Calculated properties

(2 1 0) monoclinic CoNiB2 surface [No. 11] / r²SCAN (remark: on (210), N next to B and Ni, H to B and Co) / dissociative chemisorption energy of NH3 with fragments on neighbouring sites at the r²SCAN level: -0.93 eV
(0 1 0) monoclinic Ba2CBi surface [No. 9] / r²SCAN (remark: on (010), N next to Ba, H to C) / dissociative chemisorption energy of NH3 with fragments on neighbouring sites at the r²SCAN level: -0.37 eV